{"formula": "the first transition state in the aqueous cleavage of the Si-C bond of Si(OH)3-CH3 (a cluster model of a low-k organosilicate) by OH⁻", "case": "1 further explicit water, etchant at 1 mol/L, associative path; at this point: Si-O forms and H transfer", "xc": "B3LYP-D4/C-PCM", "internuclear distance of the scissile Si–C bond to the leaving group [angstrom]": 1.866, "magnitude of the imaginary vibrational frequency [1/cm]": 202, "Si···O distance for the bond being formed [angstrom]": 2.326, "angle between the forming bond and the leaving-group bond [degrees]": 84}